[r²SCAN+rVV10] C3H9Br3P2 [No. 14]: centroid of the occupied Br 4p PDOS (E_VBM = 0) = -1.89 eV
[r²SCAN+rVV10] K3Ge2I7 [No. 139]: centroid of the occupied I 5p PDOS (E_VBM = 0) = -2.41 eV
[r²SCAN+rVV10] Al2BiP [No. 122]: centroid of the occupied P 3p PDOS (E_VBM = 0) = -3.42 eV
[r²SCAN+rVV10] Tl3YAc2S6 [C2/m]: centroid of the occupied Ac 5f PDOS (E_VBM = 0) = -3.14 eV, number of electrons in occupied 3p states per S atom = 4.7, centroid of the occupied S 3p PDOS (E_VBM = 0) = -2.13 eV
[r²SCAN+U+rVV10] CsTlMnBr4 [No. 11]: centroid of the occupied Mn 3d PDOS (E_VBM = 0) = -2.95 eV, number of electrons in occupied 4p states per Br atom = 5.6, centroid of the occupied Br 4p PDOS (E_VBM = 0) = -1.64 eV
[r²SCAN+rVV10] CsAgHfSe3 [No. 11]: centroid of the occupied Se 4p PDOS (E_VBM = 0) = -2.73 eV
[r²SCAN+rVV10] AgPuSe2 [No. 113]: centroid of the occupied Se 4p PDOS (E_VBM = 0) = -2.96 eV
[r²SCAN+rVV10] Cs3Ge2I4Br3 [No. 71]: centroid of the occupied I 5p PDOS (E_VBM = 0) = -2.32 eV, number of electrons in occupied 4p states per Br atom = 5.5, centroid of the occupied Br 4p PDOS (E_VBM = 0) = -2.86 eV
[r²SCAN+rVV10] CeAgH2Br8 [P-1]: centroid of the occupied H 1s PDOS (E_VBM = 0) = -4.88 eV, number of electrons in occupied 4p states per Br atom = 5.2, centroid of the occupied Br 4p PDOS (E_VBM = 0) = -1.64 eV
[r²SCAN+rVV10] SiH4Te [No. 38]: centroid of the occupied Te 5p PDOS (E_VBM = 0) = -1.66 eV
[r²SCAN+rVV10] CsNaThI6 [No. 163]: centroid of the occupied I 5p PDOS (E_VBM = 0) = -0.89 eV
[r²SCAN+rVV10] CuGaGeTe4 [No. 82]: centroid of the occupied Ge 4s PDOS (E_VBM = 0) = -9.57 eV, number of electrons in occupied 4p states per Ge atom = 2.5, number of electrons in occupied 5s states per Te atom = 1.8, centroid of the occupied Te 5s PDOS (E_VBM = 0) = -11.40 eV, number of electrons in occupied 5p states per Te atom = 4.3, centroid of the occupied Te 5p PDOS (E_VBM = 0) = -2.97 eV
[r²SCAN+rVV10] FrMgSbTe3 [No. 11]: centroid of the occupied Te 5p PDOS (E_VBM = 0) = -1.79 eV
[r²SCAN+U] KAgNpBr6 [No. 163]: centroid of the occupied Np 5f PDOS (E_VBM = 0) = -1.63 eV, number of electrons in occupied 4p states per Br atom = 5.4, centroid of the occupied Br 4p PDOS (E_VBM = 0) = -1.97 eV
[r²SCAN+rVV10] Ga2SbTe4Cl7 [No. 14]: centroid of the occupied Sb 5p PDOS (E_VBM = 0) = -3.10 eV, number of electrons in occupied 5s states per Te atom = 1.9, centroid of the occupied Te 5s PDOS (E_VBM = 0) = -10.93 eV, number of electrons in occupied 5p states per Te atom = 3.9, centroid of the occupied Te 5p PDOS (E_VBM = 0) = -2.54 eV, number of electrons in occupied 3p states per Cl atom = 5.4
[r²SCAN+rVV10] BaYCuTe3 [Cmcm]: centroid of the occupied Te 5s PDOS (E_VBM = 0) = -10.97 eV, number of electrons in occupied 5p states per Te atom = 4.9, centroid of the occupied Te 5p PDOS (E_VBM = 0) = -2.60 eV
[r²SCAN+rVV10] LaSAt [No. 166]: centroid of the occupied At 6p PDOS (E_VBM = 0) = -1.32 eV
[r²SCAN+rVV10] NpIBr6 [No. 12]: centroid of the occupied Br 4p PDOS (E_VBM = 0) = -1.77 eV
[r²SCAN+rVV10] K2SrSnCl6 [R3]: centroid of the occupied Cl 3p PDOS (E_VBM = 0) = -2.23 eV
[r²SCAN+rVV10] BaAg2SiTe2S2 [No. 5]: centroid of the occupied Te 5s PDOS (E_VBM = 0) = -11.43 eV, number of electrons in occupied 5p states per Te atom = 4.7, centroid of the occupied Te 5p PDOS (E_VBM = 0) = -2.87 eV, number of electrons in occupied 3p states per S atom = 4.9, centroid of the occupied S 3p PDOS (E_VBM = 0) = -3.47 eV
[r2SCAN meta-GGA] Y2ScInS6 [No. 146]: centroid of the occupied S 3p PDOS (E_VBM = 0) = -1.70 eV
[r²SCAN+rVV10] YCuMnTe3 [No. 63]: centroid of the occupied Te 5s PDOS (E_VBM = 0) = -11.32 eV, number of electrons in occupied 5p states per Te atom = 4.6, centroid of the occupied Te 5p PDOS (E_VBM = 0) = -2.81 eV
[r2SCAN meta-GGA] BeZnGe2As4 [I-4]: centroid of the occupied As 4s PDOS (E_VBM = 0) = -11.17 eV, number of electrons in occupied 4p states per As atom = 3.7, centroid of the occupied As 4p PDOS (E_VBM = 0) = -3.18 eV
[r²SCAN+rVV10] Rb3AcBr6 [P21/c]: centroid of the occupied Br 4p PDOS (E_VBM = 0) = -0.65 eV